When tetragonal ordered In0.5Al0.5P (I-42d) is calculated with HSE, the volume is 22.9 Å³/atom.

When monoclinic Sr5ZnNb36O96 (Pm) is calculated with r²SCAN, the volume is 13.0 Å³/atom.